1. Ba3Cu2Fe2O5Se2 in Fmmm, Zn substituting for Cu, 1 in 4: r2SCAN+rVV10 (remark: not the ground state) ΔE<sub>sub</sub> -0.43 eV
2. Sn<sub>2</sub>Al<sub>2</sub>GaRhSc<sub>3</sub> in Amm2, #38: LAK electronic density of states near the Fermi level (within about 0.4 eV) 0.340 states/eV per atom
3. CuTl<sub>2</sub>AsO<sub>4</sub> in P2<sub>1</sub>, #4: GW (G0W0 from HSE06) calculated largest energy gap near the Fermi level 3.468 eV, calculated occupied-unoccupied gap 3.468 eV
4. NaAlH4 in I41/a, (101) surface, 9.0 Å film: HSE06 E<sub>vac</sub> − E<sub>VBM</sub> 6.42 eV
5. MgInSnBi in P4mm, (110) surface, 9.7 Å film: r2SCAN+SOC (remark: doubtful: it includes the strain energy of another functional's geometry) surface energy per unit area 0.31 J/m²
6. Ni<sub>5</sub>Pt<sub>2</sub>Fe<sub>2</sub> in C2/m, #12, (001) surface plane, 6.2 Å film: PBEsol electron work function 5.23 eV
7. Ti2GaN in P63/mmc, (10-10) surface, 12.9 Å film: HSE06 (remark: doubtful: it includes the strain energy of another functional's geometry) surface energy per unit area 2.80 J/m²
8. Zn<sub>2</sub>AgMg<sub>4</sub>Sr in R-3m, #166, Au<sub>Ag</sub> defect, 1 in 4: r2SCAN lattice constant a 4.657 angstrom, mean dopant-site bond length (CN = 8) 2.758 angstrom, ΔV/V (per-atom volumes) -0.066 %